Simulation summary

G0W0@ωB97X-D3(BJ)//ωB97X-D3(BJ) run on gaseous CoBr(CO)3, name: bromotricarbonylcobalt (remark: not checked against measurements; a ground state's spin is unsure) finished: electron binding energy of occupied level 7, numbered downward from the highest with degenerate levels taken together = 10.8 eV, electron binding energy of occupied level 8, numbered downward from the highest with degenerate levels taken together = 11.1 eV, electron binding energy of occupied level 9, numbered downward from the highest with degenerate levels taken together = 11.6 eV, electron binding energy of occupied level 10, numbered downward from the highest with degenerate levels taken together = 15.6 eV, electron binding energy of occupied level 11, numbered downward from the highest with degenerate levels taken together = 15.9 eV, electron binding energy of occupied level 12, numbered downward from the highest with degenerate levels taken together = 17.2 eV
DD-RSH-CAM run on stibnite Sb2S3 (Pnma), interstitial As (remark: a lower state may be missing; a charge may not be stable; an unsure finite-size correction; this method missed its lab check) finished: E(5+/3+) - E_VBM = 0.23 eV, E_CBM - E(5+/3+) = 1.58 eV